{"formula": "InGa3PSb3", "sg": "Cm", "xc": "optB86b-vdW", "remark": "doubtful: it includes the strain energy of another functional's geometry", "ΔE_f [eV/atom]": 0.04}